Within r2SCAN on r2SCAN+rVV10 geometries, a surface O atom (bonded to Si, and to Hf of the adsorbate; 0.1 Å above the adsorbate-free surface's top heavy atom) beside the adsorbed product of the step HfCl4 → HfCl3* + Cl* on siloxane-terminated α-quartz SiO2(0001) surface (adsorbate coverage of 0.70 per nm²) (remark: the product may have lower forms) is found to have a ground-state q_Bader(O) of -1.48 e and an O Bader charge (core-hole state, incl. hole charge) of -0.86 e.
Within r2SCAN on r2SCAN+rVV10 geometries, a surface O atom (bonded to H and Hf, and to Al of the adsorbate; 0.3 Å above the adsorbate-free surface's top heavy atom) beside intact adsorbed AlMeCl2 on hydroxylated m-HfO2(-111) slab with 2.3 singly coordinated and 2.3 bridge-bonded OH groups per nm² of surface (adsorbate coverage of 0.76 per nm²) (remark: a bond of the surface opens) is found to have a ground-state q_Bader(O) of -1.40 e and an O Bader charge (core-hole state, incl. hole charge) of -0.88 e.